With a collision-limit estimate on ωB97M-V//PBE0-D3(BJ), we obtain for the gas-phase reaction GeCl2(py) → GeCl2 + pyridine (py: pyridine) (remark: not checked against measurements) a log₁₀ of the upper-bound high-pressure-limit rate coefficient in s⁻¹ at 200 °C of 7.9, a log₁₀ of the upper-bound high-pressure-limit rate coefficient in s⁻¹ at 300 °C of 9.7 and a log₁₀ of the upper-bound high-pressure-limit rate coefficient in s⁻¹ at 400 °C of 10.9. Calculations on the gas-phase reaction Zn(hfac)2 → Zn(hfac) + hfac (hfac: hexafluoroacetylacetonato) with a collision-limit estimate on PBE0-D3(BJ) (remark: not checked against measurements) yield a log₁₀ of the upper-bound high-pressure-limit rate coefficient in s⁻¹ at 200 °C of -25.4, a log₁₀ of the upper-bound high-pressure-limit rate coefficient in s⁻¹ at 300 °C of -17.1 and a log₁₀ of the upper-bound high-pressure-limit rate coefficient in s⁻¹ at 400 °C of -11.3. Calculations on the gas-phase reaction Ir(acac)(chd) → Ir(acac) + chd (acac: acetylacetonato, chd: 1,3-cyclohexadiene) with a collision-limit estimate on CCSD(T)//PBE0-D3(BJ) (remark: not checked against measurements) yield a log₁₀ of the upper-bound high-pressure-limit rate coefficient in s⁻¹ at 200 °C of -25.9, a log₁₀ of the upper-bound high-pressure-limit rate coefficient in s⁻¹ at 300 °C of -17.9 and a log₁₀ of the upper-bound high-pressure-limit rate coefficient in s⁻¹ at 400 °C of -12.3. Calculations on the gas-phase reaction Sb(iPr)Cl2 → SbCl2 + iPr with a collision-limit estimate on ωB97M-V//PBE0-D3(BJ) (remark: not checked against measurements) yield a log₁₀ of the upper-bound high-pressure-limit rate coefficient in s⁻¹ at 200 °C of -4.9, a log₁₀ of the upper-bound high-pressure-limit rate coefficient in s⁻¹ at 300 °C of -0.7 and a log₁₀ of the upper-bound high-pressure-limit rate coefficient in s⁻¹ at 400 °C of 2.3. With a collision-limit estimate on PBE0-D3(BJ), we obtain for the gas-phase reaction AlH2F → AlHF + H (remark: not checked against measurements) a log₁₀ of the upper-bound high-pressure-limit rate coefficient in s⁻¹ at 200 °C of -19.9, a log₁₀ of the upper-bound high-pressure-limit rate coefficient in s⁻¹ at 300 °C of -13.4 and a log₁₀ of the upper-bound high-pressure-limit rate coefficient in s⁻¹ at 400 °C of -8.9. With a collision-limit estimate on PBE0-D3(BJ), we obtain for the gas-phase reaction Zr(OMe)3(OtBu) → Zr(OMe)2(OtBu) + OMe (remark: not checked against measurements) a log₁₀ of the upper-bound high-pressure-limit rate coefficient in s⁻¹ at 200 °C of -29.7, a log₁₀ of the upper-bound high-pressure-limit rate coefficient in s⁻¹ at 300 °C of -21.0 and a log₁₀ of the upper-bound high-pressure-limit rate coefficient in s⁻¹ at 400 °C of -14.9. With a collision-limit estimate on ωB97M(2)//PBE0-D3(BJ), we obtain for the gas-phase reaction Ag(tfac) → Ag + tfac (tfac: trifluoroacetylacetonato) (remark: not checked against measurements) a log₁₀ of the upper-bound high-pressure-limit rate coefficient in s⁻¹ at 200 °C of -11.9, a log₁₀ of the upper-bound high-pressure-limit rate coefficient in s⁻¹ at 300 °C of -6.9 and a log₁₀ of the upper-bound high-pressure-limit rate coefficient in s⁻¹ at 400 °C of -3.4. Calculations on the gas-phase reaction Sb(OH)3 → Sb(OH)2 + OH with a collision-limit estimate on r²SCAN-D4//PBE0-D3(BJ) (remark: not checked against measurements) yield a log₁₀ of the upper-bound high-pressure-limit rate coefficient in s⁻¹ at 200 °C of -22.8, a log₁₀ of the upper-bound high-pressure-limit rate coefficient in s⁻¹ at 300 °C of -15.7 and a log₁₀ of the upper-bound high-pressure-limit rate coefficient in s⁻¹ at 400 °C of -10.7. With a collision-limit estimate on CCSD(T)//PBE0-D3(BJ), we obtain for the gas-phase reaction Ru(CO)4(PMe3) → Ru(CO)4 + PMe3 (remark: not checked against measurements) a log₁₀ of the upper-bound high-pressure-limit rate coefficient in s⁻¹ at 200 °C of -1.2, a log₁₀ of the upper-bound high-pressure-limit rate coefficient in s⁻¹ at 300 °C of 2.4 and a log₁₀ of the upper-bound high-pressure-limit rate coefficient in s⁻¹ at 400 °C of 5.0. Calculations on the gas-phase reaction Mo(CO)5(NCMe) → Mo(CO)5 + MeCN (NCMe: acetonitrile) with a collision-limit estimate on ωB97M-V//PBE0-D3(BJ) (remark: not checked against measurements) yield a log₁₀ of the upper-bound high-pressure-limit rate coefficient in s⁻¹ at 200 °C of 5.1, a log₁₀ of the upper-bound high-pressure-limit rate coefficient in s⁻¹ at 300 °C of 7.4 and a log₁₀ of the upper-bound high-pressure-limit rate coefficient in s⁻¹ at 400 °C of 9.0. Calculations on the gas-phase reaction Hf(OH)4 → Hf(OH)3 + OH with a collision-limit estimate on PBE0-D3(BJ) (remark: not checked against measurements) yield a log₁₀ of the upper-bound high-pressure-limit rate coefficient in s⁻¹ at 200 °C of -40.8, a log₁₀ of the upper-bound high-pressure-limit rate coefficient in s⁻¹ at 300 °C of -30.8 and a log₁₀ of the upper-bound high-pressure-limit rate coefficient in s⁻¹ at 400 °C of -23.8. Calculations on the gas-phase reaction TiCl3(dmp) → TiCl3 + dmp (dmp: 3-dimethylaminopropyl) with a collision-limit estimate on ωB97M(2)//PBE0-D3(BJ) (remark: not checked against measurements) yield a log₁₀ of the upper-bound high-pressure-limit rate coefficient in s⁻¹ at 200 °C of -10.2, a log₁₀ of the upper-bound high-pressure-limit rate coefficient in s⁻¹ at 300 °C of -4.8 and a log₁₀ of the upper-bound high-pressure-limit rate coefficient in s⁻¹ at 400 °C of -1.0. With a collision-limit estimate on ωB97M-V//PBE0-D3(BJ), we obtain for the gas-phase reaction Ni(CO)3(N2) → Ni(CO)2(N2) + CO (remark: not checked against measurements; unsure, as CCSD(T) disagrees) a log₁₀ of the upper-bound high-pressure-limit rate coefficient in s⁻¹ at 200 °C of 7.7, a log₁₀ of the upper-bound high-pressure-limit rate coefficient in s⁻¹ at 300 °C of 9.5 and a log₁₀ of the upper-bound high-pressure-limit rate coefficient in s⁻¹ at 400 °C of 10.8. With a collision-limit estimate on r²SCAN-D4//PBE0-D3(BJ), we obtain for the gas-phase reaction Ge(SiH3)Cl3 → GeCl3 + SiH3 (remark: not checked against measurements) a log₁₀ of the upper-bound high-pressure-limit rate coefficient in s⁻¹ at 200 °C of -11.3, a log₁₀ of the upper-bound high-pressure-limit rate coefficient in s⁻¹ at 300 °C of -6.1 and a log₁₀ of the upper-bound high-pressure-limit rate coefficient in s⁻¹ at 400 °C of -2.5. With a collision-limit estimate on CCSD(T)//PBE0-D3(BJ), we obtain for the gas-phase reaction InMe3(thf) → InMe3 + THF (thf: tetrahydrofuran) (remark: not checked against measurements) a log₁₀ of the upper-bound high-pressure-limit rate coefficient in s⁻¹ at 200 °C of 11.5 and a log₁₀ of the upper-bound high-pressure-limit rate coefficient in s⁻¹ at 300 °C of 12.6. With a collision-limit estimate on CCSD(T)//PBE0-D3(BJ), we obtain for the gas-phase reaction AlEt3(SMe2) → AlEt3 + Me2S (remark: not checked against measurements) a log₁₀ of the upper-bound high-pressure-limit rate coefficient in s⁻¹ at 200 °C of 10.3, a log₁₀ of the upper-bound high-pressure-limit rate coefficient in s⁻¹ at 300 °C of 11.7 and a log₁₀ of the upper-bound high-pressure-limit rate coefficient in s⁻¹ at 400 °C of 12.6.